Computed values

compound, symmetry, case, method, result
B6P5As, Cm, shear strain of +1.12% between the [001] and [010] directions, GW (G₀W₀@HSE06), computed minimum vertical band gap 2.214 eV
Cs2KSnOF5, I4mm, -, HSE06, computed minimum vertical band gap 4.715 eV; G_VRH 15.92 GPa; isotropic Young's modulus in the Voigt–Reuss–Hill (VRH) scheme 40.40 GPa; C11 51.13 GPa; C12 25.86 GPa; C13 16.99 GPa
TiSSe, I2_12_12_1, +1% uniaxial strain parallel to [010], PBEsol, computed minimum vertical band gap 1.438 eV
KNa4I5, Immm, -, PBEsol+D3, computed minimum vertical band gap 3.396 eV
C12H8AgN5O3, C2, under 4 GPa pressure, HISS, computed minimum vertical band gap 3.443 eV
In2TeSe, Fmmm, -1.5% biaxial strain in the (010) plane, HSE06, computed minimum vertical band gap 0.231 eV; strain energy Es 2.535 meV per atom; ⟨σ∥⟩ (tension positive) -0.879 GPa
InSiTe3, -, "two-dimensional crystal, under an in-plane biaxial strain of +3%", evGW0@r2SCAN, computed minimum vertical band gap 2.100 eV
XeF2, I4/mmm, -0.75% uniaxial strain along [001], DD-PBE0, computed minimum vertical band gap 7.288 eV
Ag4TeO4S, P2_13, under 10 GPa pressure, HSE06, computed minimum vertical band gap 2.209 eV
HgGe2O5, P-1, -, revPBE0, computed minimum vertical band gap 3.745 eV
Cd6MgZnS6Se2, Fmm2, "(010) in-plane biaxial strain of +3.6%, no out-of-plane cell relaxation", HSE06, computed minimum vertical band gap 1.822 eV
Ba2GaO3Br, P4/nmm, under 9 GPa pressure, GLLB-SC, computed minimum vertical band gap 4.342 eV